Calculated properties

| Formula | Symmetry | Method | Result |
|---|---|---|---|
| YZnGe | P-6m2 | anisotropic Eliashberg theory in PBEsol | superconducting critical temperature Tc (anisotropic Migdal–Eliashberg) 1.6 K |
| RbF3 | Ibam | r2SCAN+rVV10 | enthalpy of formation -1.60 eV per atom |